First-principles data

* bare Ru(0001) slab, reaction [C2H3O2]* + Ru(dmbd)(CO)3 → [C2H3O2]Ru(dmbd)(CO)2* + CO (Ru(dmbd)(CO)3 = tricarbonyl(2,3-dimethylbutadiene)ruthenium) at a full inhibitor layer of acetic acid (bound by AcOH → C2H3O2* + ½ H2; 7.6 per nm²), in-plane cell area 1.57 nm²: optB88-vdW//r2SCAN+rVV10 (remark: not checked against measurements) final-state energy with products adsorbed, relative to reactants at infinite separation 1.58 eV, energy of the separated products relative to the separated reactants 1.62 eV
* bare Mo(110) slab, reaction C3H9Si* + H2 → C3H10Si + H* at a full inhibitor layer of chlorotrimethylsilane (bound by SiMe3Cl → SiC3H9* + Cl*; 2.0 per nm²), in-plane cell area 1.54 nm²: RPBE//r2SCAN+rVV10 (remark: r2SCAN+rVV10 missed its lab check on layers' densities and losses) energy of the separated products relative to the separated reactants -0.91 eV
* a-SiO2 with an OH site density of 4.1 sites/nm², reaction [C2H2N3]* + HfCl4 → Cl* + [C2H2N3]HfCl3 at a full inhibitor layer of 1,2,4-triazole (bound by triazole + OH* → C2H2N3* + H2O; 3.4 per nm²), in-plane cell area 1.45 nm²: r2SCAN+rVV10 (remark: not checked against measurements; one patch of a glass that a learned potential made; the slab has a lower form) final-state energy with products adsorbed, relative to reactants at infinite separation -0.63 eV, energy of the separated products relative to the separated reactants 0.23 eV